crystal & system & method & remark & result \\
\hline
bare C54 TiSi$_2$(001) surface & reaction C4H9S* + H2 → BuSH + H* at a full inhibitor layer of butanethiol (bound by BuSH → C4H9S* + H*; 5.1 per nm²), 10 Pa gas pressure, 1.57 nm² cell & transition-state theory on optB88-vdW//r2SCAN+rVV10 & r2SCAN+rVV10 missed its lab check on layers' densities and losses; a higher saddle may lie on the way; the loss may only thin the layer; the slab has a lower form & log10 of the net rate per site in s⁻¹ at 150 °C, ignoring competing reactions -15.8; log10 of the net rate per site in s⁻¹ at 250 °C, ignoring competing reactions -11.2; log10 of the net rate per site in s⁻¹ at 350 °C, ignoring competing reactions -8.1; log10 of the net rate per site in s⁻¹ at 450 °C, ignoring competing reactions -5.9 \\
bare molybdenum(110) & reaction [CHO2]* + Mo(CO)6 → [CHO2]Mo(CO)5* + CO at a full inhibitor layer of HCOOH (bound by HCOOH → CHO2* + ½ H2; 7.2 per nm²), less one molecule per cell,, 10 Pa gas pressure, 1.54 nm² cell & transition-state theory on r2SCAN+rVV10 & not checked against measurements; with estimated vibrations & log10 of the net rate per site in s⁻¹ at 150 °C, ignoring competing reactions -10.9; log10 of the net rate per site in s⁻¹ at 250 °C, ignoring competing reactions -9.5; log10 of the net rate per site in s⁻¹ at 350 °C, ignoring competing reactions -8.5 \\